DFT results

Ba<sub>2</sub>Ta<sub>5</sub>O<sub>9</sub> [P4/mmm, tetragonal]
functional: r²SCAN
mean atomic volume: 13.3 Å³ per atom

LaCo<sub>2</sub>Sn<sub>2</sub> [P4/nmm, tetragonal]
functional: r²SCAN
mean atomic volume: 21.2 Å³ per atom

NiRh2In3 [P-3m1]
functional: r²SCAN
mean atomic volume: 16.1 Å³ per atom

In<sub>2</sub>AsSe [P4/mmm, tetragonal]
functional: r²SCAN
mean atomic volume: 23.7 Å³ per atom